Computed values

KRhVS3 in P21/m, No. 11 by r2SCAN → formation energy -1.1 eV/atom